DFT results

Calculations on the (010) surface of SrCuMnSe3 (space group P21/m) (5.9 Å film) with HSE06 (remark: doubtful: it includes the strain energy of another functional's geometry) yield a surface energy of 0.50 J/m².
With LDA (VWN), we obtain for a (110) slab of monoclinic Pd₄CuIn (space group #12) (slab thickness = 10.4 Å) (remark: doubtful: it includes the strain energy of another functional's geometry) a surface energy of 1.99 J/m².
With PBEsol, we obtain for a (010) slab of orthorhombic Co₄Pd₃ (space group #71) (slab thickness = 8.8 Å) a surface energy of 2.33 J/m².
With PBEsol, we obtain for a (100) slab of tetragonal U₂W (space group #139) (slab thickness = 5.1 Å) a surface energy of 2.55 J/m².